DFT results

Within r²SCAN, delta1-LiZnPO4 is found to have a single-crystal elastic constant C11 of 99.9 GPa, a single-crystal elastic constant C12 of 33.9 GPa, a single-crystal elastic constant C13 of 45.5 GPa, a single-crystal elastic constant C22 of 104 GPa, a single-crystal elastic constant C23 of 36.9 GPa and a single-crystal elastic constant C33 of 90.2 GPa. Within r²SCAN, Na5(CN2)3 (Im-3m, cubic) is found to have a single-crystal elastic constant C11 of 95.2 GPa, a single-crystal elastic constant C12 of 26.3 GPa and a single-crystal elastic constant C44 of 18.3 GPa.